Simulation summary

| Formula | System | Method | Remark | Result |
|---|---|---|---|---|
| the gas-phase reaction ZrBr4 + HF → ZrFBr3 + HBr | - | ωB97M(2)//PBE0-D3(BJ) | not checked against measurements; the barrier from the reactants' complex may be much higher | apparent enthalpy barrier of the single step at 298 K, relative to infinitely separated reactants 8.8 kJ mol⁻¹ |
| gas-phase dissociative electron attachment e⁻ + Ge(CH2SiMe3)Cl3 → GeCl3⁻ + CH2SiMe3 | - | PBE0-D3(BJ)//ωB97X-D3(BJ) | not checked against measurements | thermochemical onset at 0 K -0.41 eV |
| amorphous 1:1:4 indium-gallium-zinc oxide | Zn atom (bonded to 4 O; 3.82 Å from the defect) at interstitial H (charge -1; as H on metal; nearest metals Zn at 1.7 Å, Zn at 1.8 Å, Zn at 2.2 Å, Zn at 2.7 Å and Zn at 2.9 Å) | r²SCAN | not checked against measurements; a learned potential made the glass; usually not the lowest form at this charge; without the cell's charged background, about 0.2 eV higher per unit of positive charge; with the core hole its sign may differ | initial-state Zn 1s core-level binding energy shift relative to the Zn average in the defect-free film 0.13 eV; initial-state zinc 1s core-electron binding energy minus that of the same atom without the defect 0.09 eV |
| wurtzite AlN:Mg,Zr (12.5 cation% Mg, 12.5 cation% Zr, substituted as whole cation columns along c) | fully relaxed Al36Mg6Zr6N48 supercell | LDA | - | open-circuit longitudinal sound velocity along the c axis 9.28 km s⁻¹ |
| the aqueous conversion of [Zn(C2H4NO2)2(H2O)2] (octahedral, singlet, ligand bound by 2 amine N and 2 carboxyl O) to [Zn(C2H4NO2)2] (tetrahedral, singlet, ligand bound by 2 amine N and 2 carboxyl O) | balanced by liquid water; ligand, in any protonation state: glycinate | PBE0-D3(BJ)/SMD//B3LYP-D4 with no outer waters | not checked against measurements | standard ΔG at 25 °C -11.1 kJ mol⁻¹ |
| H_i in a-In-Ga-Zn-O (In:Ga:Zn = 2:1:2) | mean over sites, E_F = E_c, versus ½H2 | HSE06 (relaxed in HSE06) | a learned potential made the glass; not checked against measurements | formation energy in charge state +1 -0.91 eV; formation energy E_f of the -1 charge state (-1 state restricted to the hydride) 1.13 eV |
| reaction 1/2 [IrCl3]2(g) → Ir(s) + 3/2 Cl2(g) | - | rev-vdW-DF2 | this method missed its lab check, putting depositions too far uphill | electronic energy of reaction 0.67 eV; free energy change of the reaction at 200 °C, 1 bar of each gas 0.05 eV; free energy change of the reaction at 300 °C, 1 bar of each gas -0.07 eV; free energy change of the reaction at 400 °C, 1 bar of each gas -0.19 eV |
| cation-codoped polar orthorhombic HfO2 containing Ca (3.12% of cation sites) and Nb (6.25% of cation sites) | fully relaxed Hf29Nb2CaO64 supercell, one special quasi-random structure | LDA | not checked against measurements | average ion-clamped dielectric constant ε_∞ 5.26 |
| dissociation of adsorbed NH2 into adsorbed NH and H on Ni/Si-terminated NiSi(010) (b < a < c setting) | - | r²SCAN+rVV10//rev-vdW-DF2 | the same calculation in rev-vdW-DF2 missed its lab check | E_a from the adsorbed reactant 1.17 eV |
| gas-phase dissociative ionization e⁻ + tBuBr → tBu + Br⁺ + 2 e⁻ | parent molecule: tert-butyl bromide | PBE0-D3(BJ)//ωB97X-D3(BJ) | - | thermochemical onset at 0 K 14.59 eV |
| hydroxylated (-111) surface of monoclinic HfO2 with 2.3 terminal and 2.3 bridging OH groups per nm² | surface Hf atom (bonded to 7 O, and to F of the adsorbate; 1.9 Å below the adsorbate-free surface's top heavy atom) beside intact adsorbed MoF6, at a coverage of 0.76/nm² | r²SCAN ΔSCF on r²SCAN+rVV10 geometries | its lab check passed, but had no case like this; partly dissociated, with a bond stretched by over 18%; less sure for a transition metal in a compound | Hf 4f7/2 chemical shift referenced to the substrate's own Hf 4f7/2 line 0.42 eV; initial-state term of ΔE_B(Hf 4f7/2) relative to the substrate line 0.31 eV; screening component of the substrate-referenced hafnium 4f7/2 binding-energy shift 0.11 eV |
| α-cristobalite SiO2(101) with 4.9 single silanols per nm² | band of the bend of CH bonded to two C and Hf (the 2nd highest in wavenumber of 6 such; one mode per cell) at the reacting site after the step O-H* + HfCp(NMe2)3 → O-Hf(C5H5)(NMe2)2* + HNMe2, 1.6 nm² cell | r²SCAN+rVV10 | not checked against measurements; the product may have lower forms | surface-normal component of the infrared intensity per cell 0.2 km/mol |